Calculated properties

crystal  system  method  remark  shortest bond from adsorbate Al to surface Ni [Å]  shortest bond from adsorbate Al to surface Al [Å]  shortest bond from adsorbate N to surface Al [Å]  longest Al-N bond length within the adsorbate [Å]  longest C-N bond length within the adsorbate [Å]
Al(N(CH3)2)3 adsorbed on Al/Ni-terminated NiAl(110) precovered with 6.1 Cl per nm²  1.64 nm² cell  rev-vdW-DF2  the search may have missed a lower arrangement of the layer  2.41  2.86  2.04  2.00  1.49